A two-dimensional crystal of YScNb2Se12 was studied in GGA-PBEsol (remark: doubtful), where its work function equals 5.43 eV.
Within LDA, an O dopant on a P site in a sheet of BP (substituted fraction x = 1/16) is found to have a work function of 4.48 eV.
Within LDA, NiAs-type CrTe (11-20) [#194] (8.1 Å thick) is found to have a work function of 4.48 eV.
AlBNAs (010) [#8] (3.9 Å thick) was studied in r²SCAN, where its work function equals 4.26 eV.